Task: estimate the HSE06 hybrid DFT result for Pb4Ca2Se3S3 (space group Pmmm).
Answer: theoretical band gap 1.66 eV

Task: estimate the DFT-LDA result for SnGaAu3 (space group P21/m).
Answer: density of states within about 0.2 eV of the Fermi level 0.351 states/eV per atom

Q: What does r2SCAN meta-GGA give for RuLa6Te5(100) (space group C2/m) (11.0 Å film)?
A: The density of states within about 0.2 eV of the Fermi level is 0.700 states/eV per atom.

Task: estimate the HSE06 hybrid DFT result for In_Cd in Bi2Cd (space group I4122) (1 in 8).
Answer: substitution energy 0.01 eV

Q: What does PET-OMat-S (machine-learned potential) give for Al4NiCe (space group Cmcm)?
A: The formation energy is -0.54 eV per atom.

Q: What does HSE06 hybrid DFT give for Sn_Sb in Y3SbO7 (space group Cmcm) (1 in 4) (remark: doubtful: a missing or small moment may come from starting with too little spin, or none)?
A: The theoretical widest gap near the Fermi level is 4.912 eV and the theoretical gap between filled and empty levels is 0.000 eV.

Task: estimate the r2SCAN meta-GGA result for Zn_Ga (4-fold site) in AlGa4N3P2 (space group C2) (1 in 12).
Answer: theoretical widest gap near the Fermi level 1.452 eV and theoretical gap between filled and empty levels 0.042 eV

Q: What does DFT (PBEsol) give for Ba_Gd in gadolinium vanadate (space group I41/amd) (1 in 6)?
A: The substitution energy is 4.98 eV.

Q: What does HSE06 hybrid DFT give for Sn4Rh3(10-11) (space group R-3m) (10.5 Å film)?
A: The theoretical band gap is 0.00 eV.

Task: estimate the mBEEF result for barium hexafluoroplumbate (space group R-3) (remark: doubtful).
Answer: hole mass (harmonic mean over directions) 3.954 m_e

Task: estimate the DFT (PBEsol) result for a neutral As vacancy (next to 2 Al, 1 Ga and 1 In) in In3Ga2Al3As8 (space group P222) (32-atom cell) (remark: doubtful).
Answer: net spin moment of the cell 0.297 μB and largest spin moment on one atom 0.037 μB

Q: What does DFT (PBEsol) give for a neutral S-on-Si antisite in Ba2SiS4 (space group P21/m) (28-atom cell)?
A: The theoretical widest gap near the Fermi level is 1.293 eV and the theoretical gap between filled and empty levels is 1.293 eV.

Task: estimate the HSE06 hybrid DFT result for As_P⁰ (site 3 of 4) in Ga3InP2As2 (space group R3m) (48-atom cell).
Answer: theoretical widest gap near the Fermi level 1.052 eV and theoretical gap between filled and empty levels 1.052 eV

Q: What does rVV10 give for In_Cd (site 2 of 7) in Cd7MgS4Se4 (space group P1) (1 in 14) (remark: doubtful: it includes the strain energy of another functional's geometry)?
A: The substitution energy is 0.67 eV.

Q: What does r2SCAN meta-GGA give for CuSr2Ge2O7(100) (space group P-421m) (8.3 Å film)?
A: The surface energy is 1.64 J/m².

Task: estimate the HSE06 hybrid DFT result for Zr_Nb in Mo7Nb (space group R-3m) (1 in 4).
Answer: substitution energy 0.46 eV

Task: estimate the DFT-LDA result for the (100) surface of SrTcO3 (space group C2/m) (12.2 Å film) (remark: doubtful: it includes the strain energy of another functional's geometry).
Answer: surface energy 0.56 J/m²

Task: estimate the LDA+U result for triuranium octoxide(10-10) (space group P-62m) (5.9 Å film).
Answer: largest spin moment on one atom 1.427 μB

Task: estimate the PET-MAD-S 1.6 (machine-learned potential) result for Al4AuPdY2 (space group Amm2) (remark: without LO-TO splitting).
Answer: highest zone-center phonon frequency 354 cm⁻¹

Q: What does r2SCAN meta-GGA give for Pb2NaRbAs2 (space group Cm)?
A: The volume is 32.0 Å³ per atom.

Task: estimate the rVV10 result for Pt_Pd in ZnPdSrGe2 (space group I-4m2) (1 in 5).
Answer: density of states within about 0.4 eV of the Fermi level 0.344 states/eV per atom

Q: What does HSE06 hybrid DFT give for MgNa3HP2O8 (space group P-1)?
A: The lattice constant a is 5.171 Å, the lattice constant b is 5.220 Å and the lattice constant c is 6.833 Å.

Task: estimate the MACE-MPA-0 (machine-learned potential) result for silver metaborate(001) (space group C2/c) (5.7 Å film).
Answer: surface energy 0.49 J/m²

Q: What does DFT (PBEsol) give for NiPtCo3Fe5 (space group P4mm)?
A: The density of states within about 0.2 eV of the Fermi level is 0.947 states/eV per atom, the spin polarisation near the Fermi level is -65.47 %, the shear modulus (Hill average) is 78.33 GPa, the Young's modulus (Hill average) is 209.9 GPa, the elastic constant C11 is 298.2 GPa and the elastic constant C12 is 143.8 GPa.

Q: What does r2SCAN meta-GGA give for the (110) surface of Fe3Co3Ni (space group I4mm) (5.2 Å film)?
A: The surface energy is 2.51 J/m².

Task: estimate the MGGAC result for D03 Fe3Ge(110) (6.0 Å film) (remark: doubtful).
Answer: spin polarisation near the Fermi level -44.62 %

Task: estimate the HSE06 hybrid DFT result for a (100) film of Hg5Mn2 (about 10 Å thick, with Au for the outermost Hg).
Answer: work function 4.40 eV

Task: estimate the r2SCAN meta-GGA result for Hg_Zn (site 2 of 6) in Zn6CdS7 (space group R3m) (1 in 18).
Answer: lattice constant a 3.868 Å, lattice constant c 66.78 Å, mean distance from the doped site to its 4 nearest neighbours 2.533 Å and change in volume per atom 1.367 %

Task: estimate the DFT-LDA result for chalcopyrite zinc silicon arsenide (remark: doubtful: it includes the strain energy of another functional's geometry).
Answer: formation energy -0.17 eV per atom
In experiments on it, the formation enthalpy is -92.9 kJ/mol.

Q: What does EV93 give for the (010) surface of Zr2NiSi2 (space group C2/m) (3.9 Å film)?
A: The work function is 3.74 eV.

Task: estimate the r2SCAN meta-GGA result for Bi2GaHf6 (space group P-62m).
Answer: volume 21.9 Å³ per atom

Task: estimate the HSE06 hybrid DFT result for CdZr (space group P4/nmm).
Answer: density of states within about 0.2 eV of the Fermi level 0.626 states/eV per atom and mean Fermi velocity 4.524 10⁵ m/s